DFT results

We ran DFT-LDA on hexagonal TaN (space group P63mc) (remark: doubtful: it includes the strain energy of another functional's geometry) and found that its energy relative to the WC-type phase is 470.9 meV atom⁻¹. When cubic MoC (space group F-43m) is calculated with RPA@r2SCAN, the energy relative to the WC-type phase is 704.0 meV atom⁻¹.